Simulation summary

r2SCAN gives WCu [Pmma] (using the WIr cell parameters) an electronic DOS in a window of about ±0.2 eV centered on the Fermi energy of 0.621 states/eV per atom and a Fermi velocity averaged over the Fermi surface of 4.549 10⁵ m/s. r2SCAN gives ScInGaTiO6 [R3] (remark: doubtful) an electronic DOS in a window of about ±0.2 eV centered on the Fermi energy of 0.180 states/eV per atom. OFR2 gives HfRu3C [Pm-3m] (-1.6% biaxial strain in the (110) plane) an electronic DOS in a window of about ±0.2 eV centered on the Fermi energy of 0.278 states/eV per atom, a strain energy of 12.64 meV atom⁻¹ and a ⟨σ∥⟩ (tension positive) of -9.512 GPa. r2SCAN+rVV10 gives Nb₂GeSe₂ [R-3m] an electronic DOS in a window of about ±0.2 eV centered on the Fermi energy of 0.500 states/eV per atom. OFR2 gives CdAu₅P [P4/mmm] an electronic DOS in a window of about ±0.2 eV centered on the Fermi energy of 0.367 states/eV per atom. MN15-L gives Hf3SSeTe4 [P3m1] an electronic DOS in a window of about ±0.2 eV centered on the Fermi energy of 0.168 states/eV per atom. vdW-DF-cx gives Hf₂Pt₆C [Fm-3m] (using the Hf₂Rh₆C cell parameters) an electronic DOS in a window of about ±0.2 eV centered on the Fermi energy of 0.682 states/eV per atom. SCAN+rVV10 gives MoAs₂ [C2/m] (+2.4% (001) biaxial strain) an electronic DOS in a window of about ±0.2 eV centered on the Fermi energy of 0.400 states/eV per atom. r2SCAN gives Ti₃Mo [Cmcm] (remark: doubtful: the average over energy may be far from the value at the Fermi level itself, and can even change the other way) an electronic DOS in a window of about ±0.2 eV centered on the Fermi energy of 1.316 states/eV per atom. r2SCAN predicts that Ge2SnTe4 [C2/m] (-1.6% biaxial strain in the (001) plane) has an electronic DOS in a window of about ±0.2 eV centered on the Fermi energy of 0.370 states/eV per atom, a strain energy of 3.450 meV atom⁻¹ and a ⟨σ∥⟩ (tension positive) of -1.101 GPa. PBEsol predicts that Fe4CoGa5 [P4/mmm] has an electronic DOS in a window of about ±0.2 eV centered on the Fermi energy of 0.972 states/eV per atom, a spin polarization near the Fermi level of -67.53 % and a maximum local spin moment of 0.741 Bohr magnetons. r2SCAN gives Zr₆NiGa₂ [P-62m] an electronic DOS in a window of about ±0.2 eV centered on the Fermi energy of 1.098 states/eV per atom.